Calculated properties

ZrOS [I-4m2] by MACE-MPA-0 (machine-learned potential) => enthalpy of formation -2.03 eV atom⁻¹
MoSSe [P-6m2], P-6m2 ordered phase, 5% dissimilar pairs by PBE+D3(BJ) => energy relative to the ordered P3m1 structure 0.271 meV/atom
CuAu-I ordered In0.5Ga0.5As, [110] axis strained uniaxially by +1.5% by PET-MAD-S 1.6 (machine-learned potential) => lowest zone-center optical phonon frequency (negative if imaginary) 66.94 cm-1
ordered W0.5Mo0.5SeTe [P-6m2] by PBEsol => CBM effective mass 0.70 m_0
VLiI2F [C2/m], constrained to the VCuI2F lattice by LDA => maximum local spin moment 2.635 μ_B
NbMoAs2 [Pmm2], (010) biaxial strain, ε = +2% by PBEsol => density of states N(E) averaged over approximately EF ± 0.2 eV 0.450 states/eV per atom, average electron speed at the Fermi level 3.585 10⁵ m/s, strain energy per atom 9.547 meV/atom, average in-plane normal stress (+ tensile, − compressive) 4.632 GPa
AgGaSeTe [P3m1] by PET-OMat-S (machine-learned potential) (remark: doubtful: it includes the strain energy of another functional's geometry) => enthalpy of formation -0.08 eV atom⁻¹
4H-SiC [P63mc], started as P63mc by r2SCAN => enthalpy of formation -0.36 eV atom⁻¹; vs measured: formation enthalpy = -66.6 kJ/mol (4H)
fluorite-type cobalt disilicide [Fm-3m], (001) biaxial strain, ε = -0.75% by PBEsol (remark: without LO-TO splitting) => highest phonon wavenumber at q = 0 (without LO–TO splitting) 351 cm-1
InGaBAs3 [P3m1] by SevenNet-0 (machine-learned potential) => atomic volume 21.8 Å^3/atom
ordered Ge2.5Si0.5N4 [I-4] by GLLB-SC (remark: doubtful) => harmonic mean of the directional hole effective masses 1.574 m_0
CoNi3Ge2Si2 [Pm], (001) biaxial strain, ε = +0.5% by r2SCAN => density of states N(E) averaged over approximately EF ± 0.2 eV 0.264 states/eV per atom